Calculated properties

## NaScSe2 (R3m, #160)
HSE results
average volume per atom: 25.6 Å³ per atom

## ordered InSe0.75S0.25 (R3m, #160), -0.5% axial strain in the [11-20] direction
r2SCAN+D3(BJ)-ATM results
average volume per atom: 28.9 Å³ per atom

## CuPdYLa (Amm2, #38)
HSE results
average volume per atom: 24.1 Å³ per atom

## InSc2N3 (Immm, #71)
LDA results
average volume per atom: 11.4 Å³ per atom